## Cu(BF4)F (C2/c)
r2SCAN+U+rVV10, with HSE06's ε∞ results
highest phonon frequency at Γ with the non-analytical term correction: 1174 1/cm
total hyperbolic bandwidth: 300 1/cm

## orthorhombic MnTiO4 (#65)
r2SCAN, with HSE06's ε∞ results
highest phonon frequency at Γ with the non-analytical term correction: 840 1/cm
Δn(0): 4.21

## CoTiNb2O8 (C2)
r2SCAN+U, with HSE06's ε∞ results
highest phonon frequency at Γ with the non-analytical term correction: 862 1/cm
Δn(0): 5.48

## NbVO4 (I41md)
r2SCAN, with HSE06's ε∞ results
highest phonon frequency at Γ with the non-analytical term correction: 856 1/cm
highest principal index of refraction: 2.41

## FeNbO4 (C2/m)
r2SCAN+U, with HSE06's ε∞ results
highest phonon frequency at Γ with the non-analytical term correction: 1005 1/cm
Δn(0): 0.91

## tetragonal CuBe4O5 (#115)
r2SCAN+U, with HSE06's ε∞ results
highest phonon frequency at Γ with the non-analytical term correction: 1089 1/cm
width of the negative-permittivity region between 770 and 1250 cm⁻¹: 200 1/cm

## monoclinic Na2CuTiO4 (#15)
r2SCAN+U, with HSE06's ε∞ results
highest phonon frequency at Γ with the non-analytical term correction: 743 1/cm
Δn(0): 3.48

## monoclinic La2Gd2Cu2TiO10 (#14)
r2SCAN+U, with HSE06's ε∞ results
highest phonon frequency at Γ with the non-analytical term correction: 756 1/cm
highest principal index of refraction: 2.26

## monoclinic MnTiSiO5 (#15)
r2SCAN+U, with HSE06's ε∞ results
highest phonon frequency at Γ with the non-analytical term correction: 1030 1/cm

## monoclinic CaGdTiMoO6 (#4)
r2SCAN+U, with HSE06's ε∞ results
highest phonon frequency at Γ with the non-analytical term correction: 736 1/cm
highest principal index of refraction: 2.50

## rhombohedral NiHfO3 (#161)
r2SCAN+U, with HSE06's ε∞ results
highest phonon frequency at Γ with the non-analytical term correction: 751 1/cm

## Sr2Ru3O8 (C2/m)
r2SCAN, with HSE06's ε∞ results
highest phonon frequency at Γ with the non-analytical term correction: 688 1/cm
Δn(0): 0.8